First-principles data

Task: estimate the r²SCAN+rVV10 result for the reaction CoCp(CO)2 → Co(CO)2* + C5H5* (CoCp(CO)2 = dicarbonyl(cyclopentadienyl)cobalt) on bare TiN(100) (1.16 nm² cell) (remark: the saddle may be that of another motion).
Answer: smallest of the 5 scissile cobalt–carbon bond distances at the transition state 3.01 Å, longest cobalt–carbon distance in the transition state among the 5 such bonds broken in the reaction 5.26 Å, TS imaginary frequency (lower bound) 63 1/cm and zero-point energy of the transition state less that of the separated reactants -0.11 eV